Computed values

According to GGA-PBEsol, VO2 (vanadium dioxide) (P4_2nm) has a phonon-limited electrical resistivity at 300 K in the lowest-resistivity direction of 108.56 μΩ·cm, a mean spin polarisation of the phonon-limited current of 100 %, an unsigned mean current spin polarisation with phonon scattering alone of 100 % and a highest spin polarisation of the phonon-limited conductivity along any direction of 100 %. According to GGA-PBEsol, the Fe-Co-Ni compound FeCo3Ni4 (I4/mmm) has a phonon-limited electrical resistivity at 300 K in the lowest-resistivity direction of 1.96 μΩ·cm, a mean spin polarisation of the phonon-limited current of 90 %, an unsigned mean current spin polarisation with phonon scattering alone of 90 % and a highest spin polarisation of the phonon-limited conductivity along any direction of 90 %. According to GGA-PBEsol, Sc6C2O2N (C2/m) has a phonon-limited electrical resistivity at 300 K in the lowest-resistivity direction of 14.07 μΩ·cm, a maximum-to-minimum directional resistivity ratio of 2.21, a phonon-limited electrical resistivity at 77 K from the Ziman formula of 0.76 μΩ·cm, a relative temperature coefficient of the electron-phonon resistivity, d(ln ρ)/dT, at 300 K of 0.496 % per K, an electron momentum relaxation time at 300 K (Drude model) of 28.9 fs and a DFT-PBEsol intraband plasma frequency of 2.95 eV. According to GGA-PBEsol, L10 iron palladium has a phonon-limited electrical resistivity at 300 K in the lowest-resistivity direction of 2.28 μΩ·cm, a mean spin polarisation of the phonon-limited current of 88 %, an unsigned mean current spin polarisation with phonon scattering alone of 88 % and a highest spin polarisation of the phonon-limited conductivity along any direction of 90 %. At the GGA-PBEsol level, ScMg3B8 (scandium magnesium boride) (P6/mmm) shows a phonon-limited electrical resistivity at 300 K in the lowest-resistivity direction of 7.99 μΩ·cm, a maximum-to-minimum directional resistivity ratio of 3.58, a phonon-limited electrical resistivity at 77 K from the Ziman formula of 0.21 μΩ·cm, a relative temperature coefficient of the electron-phonon resistivity, d(ln ρ)/dT, at 300 K of 0.609 % per K, an electron momentum relaxation time at 300 K (Drude model) of 16.8 fs and a DFT-PBEsol intraband plasma frequency of 5.26 eV. At the GGA-PBEsol level, Ru4Pd2Ag7Zn2Ge2Si (P4/mmm) shows a phonon-limited electrical resistivity at 300 K in the lowest-resistivity direction of 5.74 μΩ·cm, a maximum-to-minimum directional resistivity ratio of 12.13, a phonon-limited electrical resistivity at 77 K from the Ziman formula of 1.40 μΩ·cm, a relative temperature coefficient of the electron-phonon resistivity, d(ln ρ)/dT, at 300 K of 0.358 % per K, an electron momentum relaxation time at 300 K (Drude model) of 19.8 fs and a DFT-PBEsol intraband plasma frequency of 5.46 eV. According to GGA-PBEsol, Ti3GeN (Cmcm) has a phonon-limited electrical resistivity at 300 K in the lowest-resistivity direction of 13.36 μΩ·cm, a maximum-to-minimum directional resistivity ratio of 4.14, a phonon-limited electrical resistivity at 77 K from the Ziman formula of 2.20 μΩ·cm, a relative temperature coefficient of the electron-phonon resistivity, d(ln ρ)/dT, at 300 K of 0.416 % per K, an electron momentum relaxation time at 300 K (Drude model) of 18.1 fs and a DFT-PBEsol intraband plasma frequency of 3.25 eV. According to GGA-PBEsol, Y2GaAl5 (Amm2) has a phonon-limited electrical resistivity at 300 K in the lowest-resistivity direction of 11.94 μΩ·cm, a maximum-to-minimum directional resistivity ratio of 2.47, a phonon-limited electrical resistivity at 77 K from the Ziman formula of 2.42 μΩ·cm, a relative temperature coefficient of the electron-phonon resistivity, d(ln ρ)/dT, at 300 K of 0.381 % per K, an electron momentum relaxation time at 300 K (Drude model) of 14.4 fs and a DFT-PBEsol intraband plasma frequency of 4.23 eV. At the r2SCAN meta-GGA level, Ti2InB2 (titanium indium boride) (P-6m2) shows a phonon-limited electrical resistivity at 300 K in the lowest-resistivity direction of 11.05 μΩ·cm, a maximum-to-minimum directional resistivity ratio of 2.88, a r2SCAN electron-phonon resistivity at 77 K in the Ziman approximation of 1.29 μΩ·cm, a temperature coefficient of resistivity (TCR) due to electron-phonon scattering at 300 K, calculated with r2SCAN of 0.417 % per K, a Drude relaxation time at 300 K (r2SCAN) of 25.3 fs and an intraband plasma energy at the r2SCAN level of 3.70 eV. At the r2SCAN meta-GGA level, Zr2BN (Cmcm) (spin-orbit: if heavy) shows a phonon-limited electrical resistivity at 300 K in the lowest-resistivity direction of 25.67 μΩ·cm, a maximum-to-minimum directional resistivity ratio of 1.46, a phonon-limited resistivity at 77 K from the Ziman formula (r2SCAN, including any spin-orbit correction) of 2.76 μΩ·cm, a phonon-limited TCR at 300 K (r2SCAN, including any SOC correction) of 0.440 % per K, an electron Drude lifetime τD at T = 300 K from r2SCAN, with spin–orbit correction if any of 10.7 fs and a plasma frequency ωp (r²SCAN, with any spin-orbit correction) of 3.79 eV. At the r2SCAN meta-GGA level, ScCuAl4 (P4/mmm) shows a phonon-limited electrical resistivity at 300 K in the lowest-resistivity direction of 8.04 μΩ·cm, a maximum-to-minimum directional resistivity ratio of 2.75, a r2SCAN electron-phonon resistivity at 77 K in the Ziman approximation of 1.09 μΩ·cm, a temperature coefficient of resistivity (TCR) due to electron-phonon scattering at 300 K, calculated with r2SCAN of 0.394 % per K, a Drude relaxation time at 300 K (r2SCAN) of 20.2 fs and an intraband plasma energy at the r2SCAN level of 4.88 eV. At the r2SCAN meta-GGA level, Ti4Ag9C3 (titanium silver carbide) (P-3m1) shows a phonon-limited electrical resistivity at 300 K in the lowest-resistivity direction of 6.96 μΩ·cm, a maximum-to-minimum directional resistivity ratio of 3.96, a r2SCAN electron-phonon resistivity at 77 K in the Ziman approximation of 1.39 μΩ·cm, a temperature coefficient of resistivity (TCR) due to electron-phonon scattering at 300 K, calculated with r2SCAN of 0.398 % per K, a Drude relaxation time at 300 K (r2SCAN) of 23.7 fs and an intraband plasma energy at the r2SCAN level of 4.72 eV. According to GGA-PBEsol, Ba2C12HF (P-6m2) has a phonon-limited electrical resistivity at 300 K in the lowest-resistivity direction of 6.79 μΩ·cm, a maximum-to-minimum directional resistivity ratio of 153.11, a phonon-limited electrical resistivity at 77 K from the Ziman formula of 1.53 μΩ·cm, a relative temperature coefficient of the electron-phonon resistivity, d(ln ρ)/dT, at 300 K of 0.536 % per K, an electron momentum relaxation time at 300 K (Drude model) of 26.5 fs and a DFT-PBEsol intraband plasma frequency of 4.27 eV. According to r2SCAN meta-GGA, Sc2Mg12N3 (scandium magnesium nitride) (P3m1) has a phonon-limited electrical resistivity at 300 K in the lowest-resistivity direction of 15.63 μΩ·cm. According to r2SCAN meta-GGA, LiCuAl4 (I4/mmm) has a phonon-limited electrical resistivity at 300 K in the lowest-resistivity direction of 7.22 μΩ·cm, a maximum-to-minimum directional resistivity ratio of 1.71, a r2SCAN electron-phonon resistivity at 77 K in the Ziman approximation of 0.92 μΩ·cm, a temperature coefficient of resistivity (TCR) due to electron-phonon scattering at 300 K, calculated with r2SCAN of 0.392 % per K, a Drude relaxation time at 300 K (r2SCAN) of 11.5 fs and an intraband plasma energy at the r2SCAN level of 7.13 eV. At the r2SCAN meta-GGA level, NbMoN (niobium molybdenum nitride) (P4/nmm) (spin-orbit: if heavy) shows a phonon-limited electrical resistivity at 300 K in the lowest-resistivity direction of 10.02 μΩ·cm, a maximum-to-minimum directional resistivity ratio of 4.97, a phonon-limited resistivity at 77 K from the Ziman formula (r2SCAN, including any spin-orbit correction) of 1.54 μΩ·cm, a phonon-limited TCR at 300 K (r2SCAN, including any SOC correction) of 0.396 % per K, an electron Drude lifetime τD at T = 300 K from r2SCAN, with spin–orbit correction if any of 11.4 fs and a plasma frequency ωp (r²SCAN, with any spin-orbit correction) of 5.61 eV.